DFT results

We ran PBEsol on YbBO3 [R-3c] and found that its m_e* is 0.47 m_0.
When ZnCo2Sc3 [P4/mmm] (nonmagnetic calculation) is calculated with r2SCAN, the average volume per atom is 16.1 Å^3/atom.